Simulation summary

Q: What does PBEsol give for Ta segregant at the Σ11 (113)[1-10] STGB in fcc Rh (solute coverage of one atom per 0.84 nm²) (remark: only its sign in r2SCAN was checked against measurements)?
A: The Rice-Wang change in the work of separation per solute atom (negative if embrittling) (solute at its most stable site on either fracture surface) is -0.05 eV.

Task: estimate the RPBE result for Mn substituting for Al at the non-ground-state (metastable) Σ5 (310)[001] symmetric tilt boundary in θ-CuAl2 (solute coverage of one atom per 0.91 nm²) (remark: not checked against measurements).
Answer: Rice-Wang change in the work of separation per solute atom (negative if embrittling) (solute at its most stable site on either fracture surface) 0.26 eV

Task: estimate the PBEsol result for Mn impurity at the (10-13) symmetric tilt boundary with [1-210] tilt axis in hexagonal close-packed Ru (solute coverage of one atom per 0.67 nm²) (remark: only its sign in r2SCAN was checked against measurements).
Answer: Rice-Wang change in the work of separation per solute atom (negative if embrittling) (solute left where the cleavage finds it) -0.16 eV

Task: estimate the RPBE result for Nb-segregated Mo(001)/TiN(001) coincidence interface (Γ = 1/0.79 atoms/nm², 8:9 interface supercell, twisted by 45°, TiN lattice strained -0.7% and -0.7%) (remark: the same calculation in r2SCAN missed its lab check; an idealized interface, with no sites tried inside the TiN).
Answer: Rice-Wang change in the work of separation per solute atom (negative if embrittling) (solute on the TiN fracture surface) 4.49 eV

Task: estimate the r2SCAN result for Pd-doped Σ9 (114)[1-10] symmetric tilt grain boundary in bcc Mo (solute coverage of one atom per 0.84 nm²) (remark: only its sign was checked against measurements).
Answer: Rice-Wang change in the work of separation per solute atom (negative if embrittling) (solute at its most stable site on either fracture surface) -0.88 eV and change in the work of separation per area (solute at its most stable site on either fracture surface) -0.17 J/m²

Q: What does RPBE give for C_i at the tetragonal MoSi2(110)/Ta-terminated WC-type TaN(0001) coincidence-lattice interface (Γ = 1/0.71 atoms/nm², 4:9 interface supercell, twisted by 0.1°, TaN lattice strained 2.8% and 2.5%) (remark: the same calculation in r2SCAN missed its lab check; an idealized interface, with no sites tried inside the TaN; a lower, rearranged form isn't counted; the conductor would break within itself first)?
A: The Rice-Wang change in the work of separation per solute atom (negative if embrittling) (solute on the TaN fracture surface) is -1.03 eV.

Q: What does r2SCAN give for substitutional Cl at the Al site of the Σ5 (310)[001] symmetric tilt grain boundary in CsCl-type IrAl (solute coverage of one atom per 0.85 nm²) (remark: not checked against measurements)?
A: The Rice-Wang change in the work of separation per solute atom (negative if embrittling) (solute at its most stable site on either fracture surface) is -2.94 eV, the change in the work of separation per area (solute at its most stable site on either fracture surface) is -0.55 J/m² and the free-surface segregation energy from a substitutional site in bulk IrAl (negative if bound) (solute at its most stable site on either fracture surface) is -5.76 eV.

Q: What does r2SCAN give for Cl substituting for Si at the coincidence interface of B20 CoSi(001) with Ta-terminated WC-type TaN(0001) (Γ = 1/1.54 atoms/nm², 8:21 interface supercell, twisted by 0°, TaN lattice strained -0.5% and -1.5%) (remark: this method missed its lab check; an idealized interface, with no sites tried inside the TaN; the host has moments that may be an artifact; the interface was relaxed in a higher electronic state; the conductor would break within itself first)?
A: The Rice-Wang change in the work of separation per solute atom (negative if embrittling) (solute on the CoSi fracture surface) is -3.16 eV and the change in the work of separation per area (solute on the CoSi fracture surface) is -0.33 J/m².

Q: What does r2SCAN give for H at the coincidence interface of Mo(110) with N-terminated wurtzite AlN(000-1) (one solute atom per 0.84 nm², matched at 6:5 surface cells, rotated by 19.5°, AlN strained by 1.4% and -0.6%) (remark: this method missed its lab check; an idealized interface, with no sites tried inside the AlN; includes a transfer of charge that parted faces wouldn't have)?
A: The Rice-Wang change in the work of separation per solute atom (negative if embrittling) (solute on the AlN fracture surface) is -2.51 eV and the change in the work of separation per area (solute on the AlN fracture surface) is -0.48 J/m².

Task: estimate the r2SCAN result for Bi at the fcc Cu Σ17(410)[001] symmetric tilt grain boundary (solute coverage of one atom per 0.79 nm²) (remark: only its sign was checked against measurements).
Answer: Rice-Wang change in the work of separation per solute atom (negative if embrittling) (solute at its most stable site on either fracture surface) -1.56 eV and change in the work of separation per area (solute at its most stable site on either fracture surface) -0.32 J/m²

Task: estimate the r2SCAN result for interstitial N at the coincidence interface of B20 CoSi(001) with bcc Ta(110) (area per solute 1.15 nm², surface cell ratio 6:15, relative rotation 1°, residual Ta strain 2.7% / -3.2%) (remark: this method missed its lab check; an idealized interface, with no sites tried inside the Ta; the host has moments that may be an artifact; the interface was relaxed in a higher electronic state; the conductor would break within itself first).
Answer: Rice-Wang change in the work of separation per solute atom (negative if embrittling) (solute on the Ta fracture surface) -1.09 eV and change in the work of separation per area (solute on the Ta fracture surface) -0.15 J/m²

Task: estimate the RPBE result for interstitial F at the (131) twin boundary in C54 TiSi2 (one solute atom per 0.73 nm², with a the shortest axis and c the longest) (remark: not checked against measurements).
Answer: Rice-Wang change in the work of separation per solute atom (negative if embrittling) (solute left where the cleavage finds it) -2.76 eV

Q: What does r2SCAN give for S replacing Mo at the coincidence heterointerface of the tetragonal polymorph of MoSi2, (110) face, and the Ti-terminated (111) face of TiN (Γ = 1/0.71 atoms/nm², 4:9 interface supercell, twisted by 0.1°, TiN lattice strained 0.9% and 0.6%) (remark: this method missed its lab check; an idealized interface, with no sites tried inside the TiN; the conductor would break within itself first)?
A: The Rice-Wang change in the work of separation per solute atom (negative if embrittling) (solute on the MoSi2 fracture surface) is -2.35 eV and the change in the work of separation per area (solute on the MoSi2 fracture surface) is -0.53 J/m².

Task: estimate the PBEsol result for O_i at the Σ3 (111)[1-10] STGB in CsCl-type RhAl (solute coverage of one atom per 0.61 nm²) (remark: not checked against measurements; the fracture surfaces are metastable).
Answer: Rice-Wang change in the work of separation per solute atom (negative if embrittling) (solute at its most stable site on either fracture surface) -1.92 eV

Task: estimate the RPBE result for NiSi (MnP-type), (111) twin boundary, As on Si site (solute coverage of one atom per 1.14 nm²) (remark: not checked against measurements; the cut leaves faces that lie above the crystal's plain ones).
Answer: Rice-Wang change in the work of separation per solute atom (negative if embrittling) (solute at its most stable site on either fracture surface) -1.06 eV

Q: What does PBEsol give for F-doped Σ3 (112)[1-10] symmetric tilt grain boundary of fcc Al (solute coverage of one atom per 0.78 nm²) (remark: only its sign in r2SCAN was checked against measurements)?
A: The Rice-Wang change in the work of separation per solute atom (negative if embrittling) (solute left where the cleavage finds it) is -0.65 eV.

Task: estimate the PBEsol result for Si substituting for Al at the coincidence interface of Al3Sc(111) with O-terminated α-quartz SiO2(0001) (one solute atom per 0.87 nm², matched at 3:4 surface cells, rotated by 30°, SiO2 strained by 1.7% and 1.7%) (remark: the same calculation in r2SCAN missed its lab check; an idealized interface, with no sites tried inside the SiO2; the partner has distorted; a lower structure may exist; the conductor would break within itself first; the fracture surfaces are metastable; the bare oxygen-rich face may have a lower form).
Answer: Rice-Wang change in the work of separation per solute atom (negative if embrittling) (solute on the Al3Sc fracture surface) -0.11 eV

Task: estimate the RPBE result for S substituting for Al at the metastable form of the coincidence interface of IrAl(110) with O-terminated α-quartz SiO2(0001) (Γ = 1/1.27 atoms/nm², 10:6 interface supercell, twisted by 0°, SiO2 lattice strained 1.4% and -0.6%) (remark: the same calculation in r2SCAN missed its lab check; an idealized interface, with no sites tried inside the SiO2; the partner has distorted; the clean interface may be only metastable; the conductor would break within itself first; the fracture surfaces are metastable; the bare oxygen-rich face may have a lower form).
Answer: Rice-Wang change in the work of separation per solute atom (negative if embrittling) (solute on the IrAl fracture surface) -2.57 eV

Task: estimate the RPBE result for a Cl_Si substitutional defect at the Σ5 (210)[001] symmetric tilt GB in NiSi2 (fluorite) (solute coverage of one atom per 1.30 nm²) (remark: not checked against measurements; the cut leaves faces that lie above the crystal's plain ones).
Answer: Rice-Wang change in the work of separation per solute atom (negative if embrittling) (solute at its most stable site on either fracture surface) -2.70 eV

Q: What does r2SCAN give for manganese at the commensurate interface between Cu(111) and the Ta-terminated (0001) surface of trigonal Ta2N (Γ = 1/0.72 atoms/nm², 13:9 interface supercell, twisted by 13.9°, Ta2N lattice strained -1.2% and -1.2%) (remark: this method missed its lab check; an idealized interface, with no sites tried inside the Ta2N; the conductor would break within itself first)?
A: The Rice-Wang change in the work of separation per solute atom (negative if embrittling) (solute on the Ta2N fracture surface) is 0.21 eV and the change in the work of separation per area (solute on the Ta2N fracture surface) is 0.05 J/m².

Q: What does RPBE+D4 give for interstitial F at the coincidence interface of C54 TiSi2(001) with two sheets of graphene (one solute atom per 0.59 nm², matched at 1:4 surface cells, rotated by 0.1°, graphene strained by -2.8% and -3.4%, with a the shortest axis and c the longest) (remark: the same calculation in r2SCAN missed its lab check; an idealized interface, with no sites tried inside the graphene)?
A: The Rice-Wang change in the work of separation per solute atom (negative if embrittling) (solute on the TiSi2 fracture surface) is -1.06 eV.

Q: What does RPBE give for S substituting for Si at the coincidence interface of Si-terminated CoSi2(111) with bcc Ta(110) (area per solute 1.22 nm², surface cell ratio 5:8, relative rotation 24.7°, residual Ta strain 0.5% / -1.5%) (remark: the same calculation in r2SCAN missed its lab check; an idealized interface, with no sites tried inside the Ta; the conductor would break within itself first)?
A: The Rice-Wang change in the work of separation per solute atom (negative if embrittling) (solute on the Ta fracture surface) is -2.32 eV.

Task: estimate the r2SCAN result for B-doped Σ9 (114)[1-10] symmetric tilt grain boundary of fcc Ir (solute coverage of one atom per 1.25 nm²) (remark: only its sign was checked against measurements; the parted cell's thin grains changed as it relaxed).
Answer: Rice-Wang change in the work of separation per solute atom (negative if embrittling) (solute at its most stable site on either fracture surface) -0.71 eV and change in the work of separation per area (solute at its most stable site on either fracture surface) -0.09 J/m²

Task: estimate the RPBE result for interstitial O at the coincidence interface of tetragonal MoSi2(110) with Ti(0001) (one solute atom per 0.71 nm², matched at 4:9 surface cells, rotated by 0.1°, Ti strained by 2.8% and 2.5%) (remark: the same calculation in r2SCAN missed its lab check; an idealized interface, with no sites tried inside the Ti; the conductor would break within itself first).
Answer: Rice-Wang change in the work of separation per solute atom (negative if embrittling) (solute on the MoSi2 fracture surface) 0.94 eV